Calculated properties

[DFT (PBEsol)] Fe5PtNi4 (P4/mmm): elastic constant C13 = 167.4 GPa, elastic constant C33 = 321.4 GPa, elastic constant C44 = 138.9 GPa, largest spin moment on one atom = 2.639 μB, Poisson's ratio (Hill average) = 0.290, longitudinal speed of sound in a polycrystal = 5.926 km/s
[PBE+D3(BJ)] Ga3P3H2 (R3m, No. 160): elastic constant C13 = 11.72 GPa, elastic constant C33 = 37.88 GPa, elastic constant C44 = 28.93 GPa, Poisson's ratio (Hill average) = 0.168
[PBE+D3(BJ)] Hf3S5Se (R3, No. 146): elastic constant C13 = 8.37 GPa, elastic constant C33 = 43.56 GPa, elastic constant C44 = 12.24 GPa, Poisson's ratio (Hill average) = 0.210
[DFT (PBE)] HfZrCN (P4/mmm): elastic constant C13 = 107.2 GPa, elastic constant C33 = 527.9 GPa, elastic constant C44 = 169.0 GPa
[vdW-DF] InGaS2 (R3m): elastic constant C13 = 7.99 GPa, elastic constant C33 = 23.16 GPa, elastic constant C44 = 5.52 GPa, Poisson's ratio (Hill average) = 0.262
[DFT (PBEsol)] ordered AlP0.2As0.8 (I-4m2, No. 119): elastic constant C13 = 56.76 GPa, elastic constant C33 = 110.8 GPa, elastic constant C44 = 52.69 GPa, Poisson's ratio (Hill average) = 0.271, Vickers hardness (empirical estimate) = 6.141 GPa, longitudinal speed of sound in a polycrystal = 6.123 km/s
[DFT (LDA)] Zn2SeTe (P3m1): elastic constant C13 = 35.70 GPa, elastic constant C33 = 122.3 GPa, elastic constant C44 = 22.07 GPa
[DFT (PBEsol)] InGaAlP3 (P3m1): elastic constant C13 = 42.15 GPa, elastic constant C33 = 156.7 GPa, elastic constant C44 = 36.94 GPa